tetragonal Hf₂ZrNi₄Bi₂Sb₂ in I4̄2m
functional: DFT (r2SCAN)
average Bader charge of Hf: 1.60 e
average Bader charge of Zr: 1.53 e
average Bader charge of Ni: -0.76 e
average Bader charge of Bi: -0.46 e
average Bader charge of Sb: -0.38 e